Calculated properties

When Sr$_{3}$Ca$_{3}$CoCu$_{2}$Al$_{3}$ (space group Cm) (P = 2 GPa) is calculated with PET-OMat-S (machine-learned potential) (remark: without LO-TO splitting), the top optical phonon is 318 cm⁻¹.

When strontium orthoplumbate (Sr$_{2}$PbO$_{4}$) (space group Pbam) is calculated with r2SCAN meta-GGA (remark: without LO-TO splitting), the top optical phonon is 533 cm⁻¹.

When HgZn3Se3Te (space group P3m1) is calculated with DFT (PBEsol) (remark: without LO-TO splitting), the top optical phonon is 225 cm⁻¹.

When IrRh4Al5 (space group P4/m) is calculated with DFT (PBEsol) (remark: without LO-TO splitting), the top optical phonon is 388 cm⁻¹.